Calculated properties

1. RhCo2Ag (P3m1): PET-OMat-S (machine-learned potential) (remark: without LO-TO splitting) highest phonon wavenumber at q = 0 (without LO–TO splitting) 284 cm-1
2. Al2O6ScY (P2_1/c, #14): DFT-PBE (remark: without LO-TO splitting) highest phonon wavenumber at q = 0 (without LO–TO splitting) 807 cm-1
3. Al2SeTe, isolated sheet: PET-OMat-S (machine-learned potential) (remark: without LO-TO splitting) highest phonon wavenumber at q = 0 (without LO–TO splitting) 426 cm-1
4. Al5GaN6 (R3, #146): DFT-PBE (remark: without LO-TO splitting) highest phonon wavenumber at q = 0 (without LO–TO splitting) 703 cm-1
5. HfSeTe, sheet, +3% biaxial strain in its plane: MACE-MPA-0 (machine-learned potential) (remark: without LO-TO splitting) highest phonon wavenumber at q = 0 (without LO–TO splitting) 185 cm-1
6. BiSb (R3m), +4.5% uniaxial strain along [0001]: MACE-MPA-0 (machine-learned potential) (remark: doubtful: it relaxed to a cell whose proportions differ from the given one's by over 8%; without LO-TO splitting) highest phonon wavenumber at q = 0 (without LO–TO splitting) 141 cm-1
7. Al3Co (P4/mmm, #123), +2.4% equibiaxial strain in (001), other strain components zero: DFT-PBEsol (remark: without LO-TO splitting) highest phonon wavenumber at q = 0 (without LO–TO splitting) 299 cm-1
8. HfZrO3Se (Pmm2): MACE-MPA-0+D3(BJ) (machine-learned potential) (remark: without LO-TO splitting) highest phonon wavenumber at q = 0 (without LO–TO splitting) 576 cm-1
9. HfS2Se2Zr (P-3m1, #164), +2% equibiaxial strain in (0001), other strain components zero: PBE+D3(BJ) (remark: without LO-TO splitting) highest phonon wavenumber at q = 0 (without LO–TO splitting) 305 cm-1
10. delafossite CuScO2 (R-3m): DFT-PBEsol (remark: without LO-TO splitting) highest phonon wavenumber at q = 0 (without LO–TO splitting) 693 cm-1
11. lithium metaaluminate (P6_3/mmc, #194): DFT-PBE (remark: without LO-TO splitting) highest phonon wavenumber at q = 0 (without LO–TO splitting) 948 cm-1
12. AlGaSSe (P3m1, #156), -1.2% (0001) biaxial strain: PBE+D3(BJ) (remark: without LO-TO splitting) highest phonon wavenumber at q = 0 (without LO–TO splitting) 481 cm-1